{"compound": "hydroxylated anatase TiO₂(001) slab with 4.7 terminally bound OH per nm² of surface", "system": "I atom (in I2Ti; bonded to Ti; accepting an H bond from O; one of 2 alike) of the adsorbed product of the step O-H* + O-TiI3* → (O)2TiI2* + HI (earlier: TiI4 binds at O-H and loses I as HI), coverage 0.78 per nm²", "method": "r2SCAN ΔSCF on r2SCAN+rVV10 geometries", "remark": "not checked against measurements; the real surface's full reconstruction is left out; the product may have lower forms", "core-level I 3d5/2 binding-energy shift (relative to I bonded to Ti in gaseous titanium tetraiodide) [eV]": -1.10, "initial-state part of the I 3d5/2 shift (relative to I bonded to Ti in gaseous titanium tetraiodide) [eV]": -0.31, "final-state (screening) part of the I 3d5/2 shift (relative to I bonded to Ti in gaseous titanium tetraiodide) [eV]": -0.79}